DFT results

TaCs2FrO4 [I-42m] was studied in PBEsol, where its formation energy equals -2.2 eV/atom.